Computed values

At the r2SCAN level, cobalt sulfoantimonide [No. 198] (remark: without LO-TO splitting) shows a highest zone-center phonon of 355 cm-1.
According to MACE-MPA-0 (machine-learned potential), CaMgCu [P4/nmm] (remark: without LO-TO splitting) has a highest zone-center phonon of 255 cm-1.
At the HSE06 level, Ba5In [No. 123] (remark: without LO-TO splitting) shows a highest zone-center phonon of 80 cm-1.
According to HSE06, Be2Sn2PAs3 [No. 5] (+3% biaxial strain in the (001) plane, other dimensions held) (remark: without LO-TO splitting) has a highest zone-center phonon of 490 cm-1.